Simulation summary

the (10-15)[1-210] symmetric tilt grain boundary in hcp Ru (pulled along its normal at 0 K with the lateral lattice held, 60-site bicrystal 2.7 Å across at its narrowest with boundaries 12 Å apart, 450 eV cutoff) was studied in r2SCAN meta-GGA (remark: not checked against measurements; usually a few % past an instability), where its ideal tensile strength σ_max (peak normal stress) equals 29.3 GPa.

Within RPBE, a perfect crystal of bcc Mo (pulled normal to (431) at 0 K with the lateral lattice held and no shear, in its smallest cell, which allows no slip) (remark: not checked against measurements) is found to have an ideal tensile strength σ_max (peak normal stress) of 40.0 GPa.

Within RPBE, BeO (space group P63mc) (wurtzite structure, in tension along [10-10], other stresses relaxed) (remark: the same calculation in r2SCAN missed its lab check) is found to have an ideal tensile strength (first maximum of the true stress) of 31.8 GPa.

TiSi2 (space group Cmcm, no. 63) (C49 structure, axes a < c < b, uniaxial tension along [001], other stresses relaxed) was studied in RPBE (remark: the same calculation in r2SCAN missed its lab check; in r2SCAN an instability sets in before the peak), where its ideal tensile strength (first maximum of the true stress) equals 24.1 GPa.